First-principles data

Crystal; System; Method; Remark; Result
amorphous multicomponent oxide with In, Ga and Zn cations in a mole ratio of 1:3:6; "O atom (bonded to 4 Zn; 3.34 Å from the defect) at an O vacancy (charge 0; the missing O was bonded to 1 Ga and 3 Zn; nearest metals Ga at 1.6 Å, Zn at 1.6 Å, Zn at 1.9 Å, Zn at 2.5 Å and Zn at 3.3 Å)"; LAK on r²SCAN geometries; "such values missed their lab check; a learned potential made the glass"; electric quadrupole coupling constant C_Q of the O-17 nucleus -1.04 MHz
pseudomorphic Zn film on W(100); -; r²SCAN+rVV10; -; biaxial misfit strain relative to bcc (100) at equal atomic volume (tensile positive) 3.6 %
Al-terminated Al3Ta(110) surface with one Al atom at 5.3 Å depth replaced by P; -; RPBE on rescaled rev-vdW-DF2 geometries; the same calculation in rev-vdW-DF2 missed its lab check on pure metals; substitutional incorporation energy (P source: gaseous PH3 minus 3/2 H2, Al sink: crystalline Al) 0.94 eV
the reaction HfCpCl2* → HfCpCl* + Cl* on HfN(100); -; non-spin-polarized r²SCAN+rVV10//rev-vdW-DF2 in VASP; "the same calculation in rev-vdW-DF2 missed its lab check; these minima needn't be the lowest"; "Ea,fwd (from the adjacent pre-TS minimum) 0.457 eV; reverse reaction barrier, Eb,rev, from the minimum reached by downhill relaxation from the TS to the product side 0.485 eV"